1. ZrPbO3 (Imma, orthorhombic): r2SCAN electron mass parallel to the b-axis 0.23 m_0, electron effective mass along a 0.44 m_0, electron effective mass along the c axis 0.50 m_0
2. Mn4Ca5O9 (Cm, monoclinic): r2SCAN+U electron mass parallel to the b-axis 0.41 m_0, effective electron mass at 22° to the ab-plane normal 0.41 m_0, me* at 22° from a 0.44 m_0
3. RuK2Rb2O4 (C2/m, monoclinic): r2SCAN electron mass parallel to the b-axis 28 m_0, me* at 9° from a 28 m_0
4. SnZnK2O4 (I-4, tetragonal): r2SCAN me* (∥ ab) 0.42 m_0, electron effective mass along the c axis 0.38 m_0
5. YPmLi2S4 (P2/m, monoclinic): r2SCAN effective mass mn* for electrons 2° away from the c axis 0.48 m_0, electron mass parallel to the b-axis 0.49 m_0, conduction-band effective mass 2° off the bc-plane normal 0.59 m_0
6. C8H20N6S2 (Cc, monoclinic): r2SCAN+rVV10 electron effective mass along a 1.8 m_0, electron mass parallel to the b-axis 5.8 m_0
7. (C2H10N2)Br2 (C2/m, monoclinic): r2SCAN+rVV10 electron effective mass along the c axis 0.42 m_0, electron mass parallel to the b-axis 0.46 m_0, conduction-band effective mass along the bc-plane normal 2.1 m_0
8. C5H16ClN2O4PPd (P-1, triclinic): r2SCAN+rVV10 electron mass parallel to the b-axis 2.0 m_0, me* at 7° from a 42 m_0
9. CdCu2GeTe3Se (Cm, monoclinic): r2SCAN+rVV10 me* at 15° from a 0.18 m_0, electron mass parallel to the b-axis 0.19 m_0, effective electron mass at 15° to the ab-plane normal 0.26 m_0
10. VBaRbS4 (P21/m, monoclinic): r2SCAN+rVV10 electron mass parallel to the b-axis 1.5 m_0, effective mass mn* for electrons 13° away from [101] 3.9 m_0, effective mass mn* for electrons 7° away from [10−1] 4.7 m_0
11. AlKTe2 (I4/mcm, tetragonal): r2SCAN+rVV10 me* (∥ ab) 0.38 m_0, electron effective mass along the c axis 0.32 m_0
12. Al2MnPo4 (I-42m, tetragonal): r2SCAN+rVV10 me* (∥ ab) 0.11 m_0, electron effective mass along the c axis 0.17 m_0